Relaxed structures from a DFT study of these cases:
- Sb on Co's site in CoSi2 (Fm-3m)
- Sb on Si's site in CoSi2 (Fm-3m)
- an added Sb atom in CoSi2 (Fm-3m)
- Sb on Si's site near Si on Co's site in CoSi2 (Fm-3m)

They can include metastable forms and reference structures, such as a clean host or a free molecule. Learned potentials proposed many of the starting structures, and made any amorphous part.

A periodic cell (Co64SbSi128), relaxed in r2SCAN:
193
Lattice="0 10.632 10.632 10.632 0 10.632 10.632 10.632 0" pbc="T T T"
Co 7.977 7.971 0.003
Si 1.341 1.322 1.336
Si 3.995 3.987 1.33
Si 6.647 6.644 1.316
Si 9.303 9.296 1.331
Co 5.321 2.663 2.663
Co 2.676 5.314 2.672
Co 5.319 7.963 2.664
Co 7.975 10.624 2.666
Co 10.645 13.281 2.669
Si 6.646 6.634 3.945
Si 3.992 1.326 3.986
Si 1.329 3.99 3.99
Si 3.983 3.979 3.989
Si 6.642 3.992 3.955
Si 3.982 6.647 3.988
Si 9.313 6.642 3.952
Si 6.643 9.313 3.977
Si 9.323 9.317 3.973
Si 11.969 9.303 3.987
Si 11.96 11.943 3.981
Si 9.303 11.958 3.994
Co 5.319 0.003 5.322
Co 7.993 7.997 5.293
Co 5.319 10.626 5.327
Co 10.638 10.633 5.319
Co 7.977 13.287 5.319
Co 13.27 13.269 5.299
Co 10.63 15.946 5.32
Co 5.283 5.313 5.38
Si 6.566 3.792 6.449
Si 6.496 6.881 6.409
Si 9.415 3.89 6.478
Si 9.444 6.776 6.514
Si 6.643 1.293 6.647
Si 3.889 3.96 6.618
Si 12.012 6.65 6.64
Si 1.304 6.654 6.636
Si 3.884 6.667 6.623
Si 3.982 9.302 6.642
Si 9.313 9.338 6.648
Si 11.986 9.318 6.637
Si 14.627 9.299 6.646
Si 6.647 11.974 6.646
Si 9.304 11.964 6.647
Si 14.614 11.959 6.639
Si 11.937 14.605 6.635
Si 6.646 9.345 6.656
Si 11.958 11.958 6.651
Si 9.297 14.617 6.651
Si 8.008 5.462 7.828
Co 5.287 2.723 7.967
Co 5.857 5.319 7.971
Co 5.283 7.91 7.977
Co 10.663 7.992 7.967
Co 2.676 10.618 7.976
Co 7.97 10.635 7.978
Co 13.306 10.64 7.973
Co 5.323 13.289 7.976
Co 10.63 13.288 7.975
Co 7.973 15.947 7.975
Co 13.26 15.945 7.976
Co 10.63 18.602 7.976
Si 9.315 1.21 9.302
Sb 9.332 3.953 9.337
Si 12.081 3.984 9.306
Si 3.889 6.672 9.33
Si 12.015 6.662 9.302
Si 14.634 6.65 9.309
Si 1.329 9.3 9.3
Si 3.983 9.301 9.311
Si 6.642 9.335 9.298
Si 9.319 9.347 9.3
Si 11.984 9.317 9.309
Si 14.624 9.297 9.297
Si 17.276 9.282 9.308
Si 17.259 11.903 9.293
Si 3.995 11.96 9.303
Si 6.647 11.973 9.308
Si 9.305 11.967 9.306
Si 11.959 11.958 9.3
Si 14.612 11.958 9.307
Si 6.654 14.617 9.305
Si 9.297 14.617 9.305
Si 11.933 14.605 9.317
Si 14.508 14.593 9.329
Si 9.297 17.271 9.305
Si 11.937 17.286 9.317
Si 9.415 6.812 9.4
Si 6.46 3.754 9.536
Si 6.566 6.841 9.498
Co 5.287 5.323 10.567
Co 13.308 7.984 10.638
Co 5.321 10.627 10.627
Co 10.641 10.636 10.634
Co 15.942 10.624 10.627
Co 2.673 13.278 10.644
Co 7.976 13.286 10.636
Co 5.323 15.946 10.633
Co 10.63 15.947 10.634
Co 10.645 21.253 10.641
Co 10.692 5.376 10.684
Co 7.998 7.996 10.654
Co 18.561 13.224 10.698
Co 13.269 13.27 10.652
Co 13.27 18.623 10.653
Si 6.647 14.614 11.949
Si 11.986 3.983 11.98
Si 6.643 6.643 11.997
Si 14.627 6.641 11.959
Si 9.314 6.658 12.009
Si 11.998 6.669 11.993
Si 3.992 9.304 11.964
Si 6.648 9.315 11.975
Si 9.323 9.321 11.98
Si 11.97 9.305 11.963
Si 14.63 9.301 11.969
Si 17.275 9.296 11.962
Si 11.957 11.947 11.975
Si 17.253 11.924 11.998
Si 19.952 11.934 11.988
Si 4.002 11.955 11.967
Si 6.645 11.961 11.961
Si 9.306 11.962 11.96
Si 14.621 11.957 11.964
Si 9.305 14.616 11.955
Si 11.959 14.622 11.964
Si 14.612 14.615 11.964
Si 17.259 14.629 12.019
Si 9.304 17.275 11.958
Si 11.958 17.271 11.964
Si 14.614 17.283 11.963
Si 11.96 19.941 11.979
Si 9.315 3.988 12.08
Co 5.319 7.968 13.287
Co 10.641 7.981 13.303
Co 2.671 10.628 13.294
Co 7.976 10.632 13.29
Co 13.301 10.63 13.292
Co 10.641 13.288 13.286
Co 15.942 13.295 13.298
Co 7.97 15.944 13.287
Co 13.306 15.949 13.281
Co 18.595 15.955 13.302
Co 10.638 18.603 13.289
Si 9.306 6.648 14.629
Si 11.959 6.639 14.622
Si 6.645 9.301 14.62
Si 9.3 9.299 14.623
Si 11.962 9.313 14.609
Si 14.625 9.302 14.619
Si 6.648 11.947 14.606
Si 9.323 11.942 14.601
Si 11.97 11.959 14.617
Si 14.63 11.952 14.621
Si 17.275 11.96 14.626
Si 9.319 14.622 14.574
Si 11.984 14.613 14.605
Si 14.624 14.625 14.625
Si 17.276 14.614 14.64
Si 19.936 14.617 14.641
Si 11.986 17.284 14.604
Si 14.627 17.276 14.622
Si 17.275 17.283 14.637
Si 14.634 19.936 14.618
Co 7.976 7.973 15.949
Co 13.271 7.99 15.931
Co 10.641 10.619 15.941
Co 7.998 13.267 15.926
Co 13.308 13.284 15.938
Co 10.663 15.955 15.93
Co 13.306 18.613 15.941
Co 15.954 15.948 15.951
Si 9.306 9.293 17.274
Si 11.959 9.3 17.283
Si 9.314 11.913 17.264
Si 11.998 11.929 17.253
Si 14.627 11.963 17.281
Si 12.015 14.62 17.26
Si 14.634 14.613 17.272
Si 17.282 14.617 17.279
Si 14.634 17.284 17.27
Si 17.283 17.275 17.279
Si 19.929 17.275 17.279
Si 17.275 19.917 17.271
Co 10.692 13.238 18.546
Co 13.314 15.953 18.601
Co 15.954 18.603 18.606
Co 18.595 21.252 18.599
Si 11.986 11.942 19.939
Si 14.644 14.614 19.94
Si 17.282 17.275 19.937
Si 19.936 19.913 19.937

A periodic cell (Co63SbSi128), relaxed in r2SCAN:
192
Lattice="0 10.632 10.632 10.632 0 10.632 10.632 10.632 0" pbc="T T T"
Co 5.32 5.32 -0.001
Co 7.966 7.966 -0.002
Si 4.001 4.001 1.331
Si 6.638 6.638 1.335
Sb 1.353 1.353 1.353
Si 9.203 9.203 1.426
Co 5.325 2.667 2.667
Co 2.667 5.325 2.667
Co 7.973 5.313 2.659
Co 5.313 7.973 2.659
Co 10.626 7.97 2.66
Co 7.97 10.626 2.66
Si 4.001 1.331 4.001
Si 1.331 4.001 4.001
Si 3.993 3.993 3.993
Si 6.648 3.992 3.992
Si 3.992 6.648 3.992
Si 6.644 6.644 3.986
Si 9.297 6.636 3.994
Si 6.636 9.297 3.994
Si 9.298 9.298 4.019
Si 11.958 9.283 4.035
Si 9.283 11.958 4.035
Si 11.962 11.962 4.102
Co 5.32 -0.001 5.32
Co 2.667 2.667 5.325
Co 7.973 2.659 5.313
Co -0.001 5.32 5.32
Co 5.319 5.319 5.319
Co 10.63 5.314 5.314
Co 2.659 7.973 5.313
Co 7.969 7.969 5.319
Co 5.314 10.63 5.314
Co 10.624 10.624 5.33
Si 6.638 1.335 6.638
Si 3.992 3.992 6.648
Si 6.644 3.986 6.644
Si 9.297 3.994 6.636
Si 1.335 6.638 6.638
Si 3.986 6.644 6.644
Si 6.645 6.645 6.645
Si 9.302 6.646 6.646
Si 11.953 6.646 6.646
Si 3.994 9.297 6.636
Si 6.646 9.302 6.646
Si 14.616 9.303 6.649
Si 6.646 11.953 6.646
Si 14.62 11.959 6.649
Si 9.303 14.616 6.649
Si 11.959 14.62 6.649
Si 9.296 9.296 6.655
Si 11.964 9.296 6.656
Si 9.296 11.964 6.656
Si 11.962 11.962 6.667
Co 7.966 -0.002 7.966
Co 5.313 2.659 7.973
Co 10.626 2.66 7.97
Co 2.659 5.313 7.973
Co 7.969 5.319 7.969
Co -0.002 7.966 7.966
Co 5.319 7.969 7.969
Co 10.63 7.975 7.975
Co 15.944 7.971 7.971
Co 2.66 10.626 7.97
Co 7.975 10.63 7.975
Co 13.288 10.632 7.976
Co 10.632 13.288 7.976
Co 7.971 15.944 7.971
Si 9.203 1.426 9.203
Si 1.426 9.203 9.203
Si 6.636 3.994 9.297
Si 9.298 4.019 9.298
Si 11.958 4.035 9.283
Si 3.994 6.636 9.297
Si 6.646 6.646 9.302
Si 14.616 6.649 9.303
Si 9.296 6.655 9.296
Si 11.964 6.656 9.296
Si 4.019 9.298 9.298
Si 6.655 9.296 9.296
Si 9.304 9.304 9.304
Si 11.959 9.304 9.304
Si 14.609 9.3 9.3
Si 17.234 9.302 9.302
Si 4.035 11.958 9.283
Si 6.656 11.964 9.296
Si 9.304 11.959 9.304
Si 11.96 11.96 9.307
Si 14.611 11.963 9.301
Si 17.245 11.959 9.299
Si 6.649 14.616 9.303
Si 9.3 14.609 9.3
Si 11.963 14.611 9.301
Si 14.616 14.616 9.303
Si 9.302 17.234 9.302
Si 11.959 17.245 9.299
Co 7.97 2.66 10.626
Co 5.314 5.314 10.63
Co 10.624 5.33 10.624
Co 2.66 7.97 10.626
Co 7.975 7.975 10.63
Co 13.288 7.976 10.632
Co 5.33 10.624 10.624
Co 10.631 10.631 10.631
Co 15.937 10.632 10.632
Co 7.976 13.288 10.632
Co 13.289 13.289 10.631
Co 10.632 15.937 10.632
Si 9.283 4.035 11.958
Si 11.962 4.102 11.962
Si 6.646 6.646 11.953
Si 14.62 6.649 11.959
Si 9.296 6.656 11.964
Si 11.962 6.667 11.962
Si 4.035 9.283 11.958
Si 6.656 9.296 11.964
Si 9.304 9.304 11.959
Si 11.96 9.307 11.96
Si 14.611 9.301 11.963
Si 17.245 9.299 11.959
Si 4.102 11.962 11.962
Si 6.667 11.962 11.962
Si 9.307 11.96 11.96
Si 11.959 11.959 11.959
Si 14.606 11.963 11.963
Si 17.229 11.961 11.961
Si 6.649 14.62 11.959
Si 9.301 14.611 11.963
Si 11.963 14.606 11.963
Si 14.616 14.616 11.959
Si 17.267 14.626 11.963
Si 9.299 17.245 11.959
Si 11.961 17.229 11.961
Si 14.626 17.267 11.963
Si 19.763 12.066 12.066
Si 12.066 19.763 12.066
Co 10.632 7.976 13.288
Co 7.976 10.632 13.288
Co 13.289 10.631 13.289
Co 10.631 13.289 13.289
Co 15.942 13.291 13.291
Co 21.199 13.334 13.334
Co 13.291 15.942 13.291
Co 18.594 15.959 13.292
Co 15.959 18.594 13.292
Co 13.334 21.199 13.334
Si 9.303 6.649 14.616
Si 11.959 6.649 14.62
Si 6.649 9.303 14.616
Si 9.3 9.3 14.609
Si 11.963 9.301 14.611
Si 14.616 9.303 14.616
Si 6.649 11.959 14.62
Si 9.301 11.963 14.611
Si 11.963 11.963 14.606
Si 14.616 11.959 14.616
Si 17.267 11.963 14.626
Si 9.303 14.616 14.616
Si 11.959 14.616 14.616
Si 14.619 14.619 14.619
Si 17.272 14.619 14.619
Si 19.907 14.646 14.646
Si 11.963 17.267 14.626
Si 14.619 17.272 14.619
Si 17.276 17.276 14.625
Si 14.646 19.907 14.646
Co 7.971 7.971 15.944
Co 10.632 10.632 15.937
Co 13.291 13.291 15.942
Co 15.947 15.947 15.947
Co 18.594 13.292 15.959
Co 13.292 18.594 15.959
Si 9.302 9.302 17.234
Si 11.959 9.299 17.245
Si 9.299 11.959 17.245
Si 11.961 11.961 17.229
Si 14.626 11.963 17.267
Si 11.963 14.626 17.267
Si 14.619 14.619 17.272
Si 17.276 14.625 17.276
Si 14.625 17.276 17.276
Si 17.275 17.275 17.275
Si 19.928 17.268 17.268
Si 17.268 19.928 17.268
Co 15.959 13.292 18.594
Co 13.292 15.959 18.594
Si 12.066 12.066 19.763
Si 19.776 19.776 19.776
Si 14.646 14.646 19.907
Si 17.268 17.268 19.928
Co 13.334 13.334 21.199
Si 21.152 21.152 21.152
